{"formula": "LiCa₂NSe", "sg": "P4/mmm", "case": "N-site C, site fraction 1/8", "xc": "PBEsol+D3(BJ)", "total magnetic moment per cell [μ_B]": 1, "largest on-site spin moment [μ_B]": 0.528}
{"formula": "(110) Al₂GeSe surface", "sg": "I4̄2d", "case": "8.1 Å thick film", "xc": "r2SCAN+rVV10", "computed E_gap [eV]": 1.04}
{"formula": "Pt₃Cu₄", "sg": "I4/mmm", "xc": "HSE06", "DOS near EF (about ±0.2 eV) [states/eV per atom]": 0.335}
{"formula": "Ru₂Co₂NiAl₅", "sg": "R3̄m", "xc": "r2SCAN", "remark": "without LO-TO splitting", "highest phonon wavenumber at q = 0 (without LO–TO splitting) [cm⁻¹]": 385}
{"formula": "(101̄0) TiMn₂O₆ surface", "sg": "P3̄1m", "case": "4.1 Å thick film", "xc": "r2SCAN", "remark": "not the ground state", "net magnetic moment μ [μ_B/atom]": 0.67}
{"formula": "VRh₃Ga₂", "sg": "P4/mmm", "xc": "SevenNet-l3i5 (machine-learned potential)", "volume per atom [Å^3/atom]": 14.1}
{"formula": "(101) V₂Pt₃Zn surface", "sg": "P4/mmm", "case": "10.6 Å thick film", "xc": "PBEsol", "average nearest-neighbor distance [Å]": 2.590, "slab thickness between the outermost nuclei [Å]": 9.559, "minimum interatomic distance [Å]": 2.433}
{"formula": "TaNb₃Se₃S₃", "sg": "Pm", "xc": "r2SCAN", "transverse wave speed cT in a polycrystalline solid [km/s]": 2.645, "Debye temperature from elastic constants [K]": 325.2}
{"formula": "Rb₂PtBr₂I₄", "sg": "I4/mmm", "case": "Br-site Cl, site fraction 1/8", "xc": "r2SCAN+D3(BJ)", "substitutional energy [eV]": -0.18}
{"formula": "Cu₂SbPS₆", "sg": "Cm", "xc": "LDA", "remark": "doubtful: it includes the strain energy of another functional's geometry", "energy relative to the composition-weighted average of CuPS₃ and CuSbS₃ in their C2/m forms [meV atom⁻¹]": 0.853}
{"formula": "La6RhSn2", "sg": "P31m", "xc": "PBEsol+DMFT", "largest persistent d-electron local moment in the paramagnet [μ_B]": 0.045, "largest equal-time local magnetic moment of any d shell [μ_B]": 1.227}
{"formula": "FeCoNi₃", "sg": "I4mm", "xc": "TM", "DOS near EF (about ±0.2 eV) [states/eV per atom]": 1.028, "degree of spin polarisation around EF [%]": -69.41, "largest on-site spin moment [μ_B]": 2.681}
{"formula": "(100) In₃Ga₂PSb₄ surface", "sg": "Imm2", "case": "8.8 Å thick film", "xc": "PBEsol", "ionisation energy [eV]": 4.55}
{"formula": "Co₃Ga₂Al₂", "sg": "R3̄m", "xc": "PBEsol", "DOS near EF (about ±0.2 eV) [states/eV per atom]": 0.704, "arithmetic mean of the Voigt and Reuss shear moduli [GPa]": 75.67, "E_Hill [GPa]": 196.2, "second-order elastic constant C11 [GPa]": 290.7, "second-order elastic constant C12 [GPa]": 109.2, "second-order elastic constant C13 [GPa]": 86.16}
{"formula": "(110) HfZrAuAg surface", "sg": "P4mm", "case": "7.3 Å thick film", "xc": "HSEsol", "vacuum work function [eV]": 4.35}
{"formula": "hafnium disulphide (HfS₂)", "sg": "R3̄m", "case": "two-dimensional (2D) nanosheet, 3 layers thick", "xc": "GW (G0W0@HSE06)", "computed lowest direct bandgap [eV]": 3.483}
{"formula": "(101̄1) MnSn surface", "sg": "P6/mmm", "case": "4.2 Å thick film", "xc": "r2SCAN", "net magnetic moment μ [μ_B/atom]": 1.94}
{"formula": "Y₅ScSb₆", "sg": "C2/m", "case": "neutral Sb interstitial, supercell of 36 atoms", "xc": "r2SCAN", "DOS near EF (about ±0.4 eV) [states/eV per atom]": 0.196}
{"formula": "SrAu2SnSe4", "sg": "I222", "xc": "PBEsol", "computed E_gap [eV]": 0.41}
{"formula": "Cu₃AsS₄", "sg": "P4̄3m", "case": "As-site W, site fraction 1/4", "xc": "PBEsol", "substitutional energy [eV]": -0.86}
{"formula": "Ru₂NiCuAl₂", "sg": "P4mm", "case": "neutral vacant Ru site (next to 8 Al, 1 Ni and 5 Ru), supercell of 24 atoms", "xc": "HSEsol", "DOS near EF (about ±0.4 eV) [states/eV per atom]": 0.584}
{"formula": "NaCu₄SeS₃", "sg": "P3m1", "xc": "r2SCAN", "DOS near EF (about ±0.4 eV) [states/eV per atom]": 0.263}
{"formula": "V₂Ni₉Ga", "sg": "P4/mmm", "case": "Ga-site Zn, site fraction 1/4", "xc": "PBEsol", "DOS near EF (about ±0.4 eV) [states/eV per atom]": 1.031, "largest on-site spin moment [μ_B]": 0.000}
{"formula": "Mg₂ZnN₂", "sg": "I4/mmm", "xc": "HSE03", "computed lowest direct bandgap [eV]": 1.244}
{"formula": "MgRh3B", "sg": "Pm-3m", "xc": "PET-OMAD-S (machine-learned potential)", "bulk modulus [GPa]": 192}
{"formula": "CaAuSb", "case": "slab cut parallel to the (101̄0) plane, ~8 Å thick", "xc": "PBEsol", "a [Å]": 4.649, "b lattice parameter [Å]": 7.611, "average nearest-neighbor distance [Å]": 2.794, "distance between the outermost atomic planes [Å]": 6.851}
{"formula": "W₂TiMoS₈", "sg": "P3m1", "case": "Mo-site vanadium, site fraction 1/4", "xc": "r2SCAN+rVV10+SOC", "substitutional energy [eV]": 0.01}
{"formula": "nickel aluminum oxide (NiAl₂O₄)", "sg": "I4₁/amd", "case": "Ni-site Be, site fraction 1/4", "xc": "BEEF-vdW", "DOS near EF (about ±0.4 eV) [states/eV per atom]": 0.320, "degree of spin polarisation around EF [%]": -99.99, "total magnetic moment per cell [μ_B]": 6, "largest on-site spin moment [μ_B]": 1.602}
{"formula": "In3Ga2Te5", "sg": "C2/m", "case": "neutral Te-on-Ga antisite, 30-atom cell", "xc": "HSE06", "DOS near EF (about ±0.4 eV) [states/eV per atom]": 0.371}
{"formula": "AlGa3Te3S", "sg": "Cm", "xc": "PET-OMat-S+D3(BJ) (machine-learned potential)", "volume per atom [Å^3/atom]": 27.5}
{"formula": "γ-CuTi-type TiAg", "case": "Ti-site W, site fraction 1/16", "xc": "PBEsol", "DOS near EF (about ±0.4 eV) [states/eV per atom]": 0.673}
{"formula": "Mg₂Sc₂CoPd₇Ga₄", "sg": "Imma", "case": "two solute atoms far from each other", "xc": "r2SCAN", "remark": "doubtful", "pair binding energy (negative = bound) [eV]": 0.114}